Computed values

When MgCd3Te3S (Cm) is calculated with GW (G0W0 from PBEsol), the calculated band gap is 1.83 eV.
We ran vdW-DF2 on Mo3 S2 Se4 (No. 164) and found that its DOS near E_F (about ±0.2 eV) is 0.645 states/eV per atom.
We ran DFT-HSE06 on B1 Rh6 Sc2 (No. 225) and found that its Voigt-Reuss-Hill Poisson ratio ν_VRH is 0.293, its longitudinal wave speed c_L in a polycrystal is 6.135 km/s, its transverse sound velocity v_t of the polycrystalline aggregate is 3.322 km/s and its Debye temperature derived from elastic moduli is 459.2 K.
When Ag1 Al1 Sc1 Y1 (No. 216) is calculated with DFT-PBEsol, the volume is 21.4 Å³/atom.